First-principles data

With r2SCAN+rVV10, we obtain for cubic gallium arsenide (110) on top of cubic antiperovskite Ca₃PN (110) an interface separation energy of 0.57 J/m², a shortest interatomic distance across the interface of 2.86 Å and an interface dipole barrier of 2.31 eV.
Calculations on cubic lanthanum aluminate (100) on top of orthorhombic Cd₂GeAs₄ (001) with r2SCAN+rVV10 yield an interface separation energy of 0.93 J/m², a shortest interatomic distance across the interface of 2.19 Å and an interface dipole barrier of -1.73 eV.
Calculations on P6/mmm NdGa2(0001) on Pca21 ZrO2(100) with r2SCAN+rVV10 (remark: this method failed a lab check: work of separation) yield an interface separation energy of 1.96 J/m².
Calculations on cubic magnesium aluminate (110) on top of trigonal silicon nitride (101̄0) with r2SCAN+rVV10 yield an interface separation energy of 3.14 J/m², a shortest interatomic distance across the interface of 1.62 Å and an interface dipole barrier of -1.95 eV.
With r2SCAN+rVV10, we obtain for the TaN-terminated tantalum nitride (101̄1) (tungsten carbide structure)/cadmium (0001) interface a work of interfacial separation per unit area of 1.46 J/m², an interfacial work of adhesion (bounded above by 2γ of the metal) of 0.92 J/m², an angle of contact of 0 degrees and a metal–substrate distance of 2.53 Å.
Calculations on the carbon (001) (diamond structure)/iridium (001) interface with r2SCAN+rVV10 (remark: this method failed its lab check) yield a work of interfacial separation per unit area of 4.39 J/m², an interfacial work of adhesion (bounded above by 2γ of the metal) of 4.39 J/m² and an angle of contact of 76 degrees.
Calculations on Pu2C3-type yttrium sesquicarbide (100) on top of tetragonal K₂HgO₂ (001) with r2SCAN+rVV10 (remark: this method failed a lab check: work of separation) yield an interface separation energy of 1.80 J/m².
With r2SCAN+rVV10, we obtain for cubic yttrium dodecaboride (100) on top of triclinic HZO (001) [baddeleyite (001)] (remark: this method failed a lab check: work of separation) an interface separation energy of 2.42 J/m².
With r2SCAN+rVV10, we obtain for hexagonal lanthanum (0001) on top of orthorhombic chromium monoboride (111) an interface separation energy of 3.25 J/m², a shortest interatomic distance across the interface of 2.58 Å and a contact potential difference Φ(film) − Φ(substrate) of -1.75 eV.
With r2SCAN+rVV10, we obtain for orthorhombic dimolybdenum carbide (010) on top of orthorhombic nickel germanide (001) an interface separation energy of 3.35 J/m², a shortest interatomic distance across the interface of 1.96 Å and a contact potential difference Φ(film) − Φ(substrate) of -0.32 eV.
Calculations on fcc aluminum (111) on top of 1T-PdTe₂ (0001) with r2SCAN+rVV10 yield an interface separation energy of 1.06 J/m², a shortest interatomic distance across the interface of 2.72 Å and a contact potential difference Φ(film) − Φ(substrate) of -0.80 eV.
With r2SCAN+rVV10, we obtain for hexagonal scandium oxysulfide (0001) on top of orthorhombic zinc orthostannate (101) [spinel (111)] an interface separation energy of 1.29 J/m², a shortest interatomic distance across the interface of 1.84 Å and an interface dipole barrier of 1.20 eV.